First-principles data

## Rb₂HgPdF₆ (Fm-3m)
DFT (r2SCAN) results
average palladium spin moment with its induced spin polarisation included: 2 μ_B

## O'3-NaNiO2 (C2/m)
r2SCAN+U results
modulus of the nickel nuclear quadrupole coupling e²Qq/h: 13.6 MHz
highest zero-field quadrupole resonance frequency of the Ni nuclei: 6.99 MHz
electric field gradient Vzz at O: -6.47 ×10²¹ V/m²
η of the EFG at O: 0.25
modulus of the oxygen nuclear quadrupole coupling e²Qq/h: 4.01 MHz
highest zero-field quadrupole resonance frequency of the O nuclei: 1.19 MHz

## CaAg₂ZnGa (Imm2)
DFT (r2SCAN) results
ρλ figure of merit along the worst transport axis: 14.5 ×10⁻¹⁶ Ω m²

## Ca₂RuSn₂ (C2/m)
DFT (r2SCAN) results
G: 29.0 GPa
elastic modulus: 74.8 GPa
Poisson's ratio σ: 0.29
mass density: 5.41 g/cm^3
bulk modulus: 58.2 GPa
universal anisotropy index A^U: 0.20

## K₃NiO₂ (P4₁2₁2)
r2SCAN shifted to the HSE06 gap results
refractive index n (λ → ∞): 1.73
optical dielectric constant: 2.99
index of refraction at 589 nm: 1.77
long-wavelength Δn: 0.064
optical anisotropy Δn (589 nm): 0.076
V-number: 22

## La₅Ni₂Cu (I4/mcm)
DFT (r2SCAN) results
Fermi-level DOS projected onto La 5d orbitals (per eV per La atom): 0.96
Fermi-level DOS projected onto La 4f orbitals (per eV per La atom): 0.10
Fermi-level DOS projected onto Ni 3d orbitals (per eV per Ni atom): 0.30
Fermi-level DOS projected onto Cu 3d orbitals (per eV per Cu atom): 0.094

## Te₃SeO₈ (P-1)
r2SCAN+rVV10 results
in-plane electron effective mass: 1.0 m0
density of states effective mass for electrons: 2.0 m0
effective density of states in the conduction band at 300 K: 7.3e+19 per cm³
spacing of the two lowest CBs: 0.19 eV
hole mass: 2.7 m0
in-plane hole effective mass: 2.8 m0

## VNi₃Zn₂ (P4/mmm)
DFT (r2SCAN) results
G: 78.8 GPa
elastic modulus: 207 GPa
Poisson's ratio σ: 0.31
mass density: 8.55 g/cm^3
bulk modulus: 186 GPa
universal anisotropy index A^U: 1.3

## LaGd₃O₄Br₄ (Amm2)
r2SCAN+rVV10 shifted to the HSE06 gap results
refractive index n (λ → ∞): 2.01
optical dielectric constant: 4.04
index of refraction at 589 nm: 2.05
long-wavelength Δn: 0.071
optical anisotropy Δn (589 nm): 0.074
V-number: 40

## Ba₃BiSb₂O₉ (P-3m1)
DFT (r2SCAN) results
interband imaginary permittivity ε″ at 0.5 eV: 0.00
interband imaginary permittivity ε″ at 0.75 eV: 0.11
interband imaginary permittivity ε″ at 1 eV: 1.1
interband imaginary permittivity ε″ at 1.25 eV: 2.0
interband imaginary permittivity ε″ at 1.5 eV: 2.9
interband imaginary permittivity ε″ at 2 eV: 1.4

## C₁₄H₁₄O₂S (Pc)
r2SCAN+rVV10 results
me*: 8.40 m0

## YRhIrGe₂ (P4/nmm)
DFT (r2SCAN) results
unscreened free-electron (Drude) plasma energy: 4.18 eV
smallest principal Drude plasma energy ħω_p: 2.82 eV
lowest bulk plasmon energy: 18.58 eV
quasi-static Q_LSPR (−ε1/ε2) at 633 nm: 0.05
total solar absorptance of an opaque surface: 44 %
VLT (10 nm film): 31 %

## Y₁₁Ir₅O₂₈ (P1)
DFT (r2SCAN) results
shortest Ir–O distance: 1.92 Å
shortest Y–O distance: 2.14 Å

## LaNiSi (P-6m2)
DFT (r2SCAN) results
modulus of the nickel nuclear quadrupole coupling e²Qq/h: 13.1 MHz
highest zero-field quadrupole resonance frequency of the Ni nuclei: 6.56 MHz
electric field gradient Vzz at Si: 0.58 ×10²¹ V/m²
η of the EFG at Si: 0.00

## SrIr₆In₁₂ (R-3m)
DFT (r2SCAN) results
unscreened free-electron (Drude) plasma energy: 3.38 eV
smallest principal Drude plasma energy ħω_p: 3.20 eV
lowest bulk plasmon energy: 12.96 eV
total solar absorptance of an opaque surface: 44 %
VLT (10 nm film): 28 %
spectral extent of optical hyperbolicity: 0.00 eV

## double perovskite Ca₂FeTaO₆
r2SCAN+U results
spacing between the uppermost valence band and the next one of like spin: 0.00 eV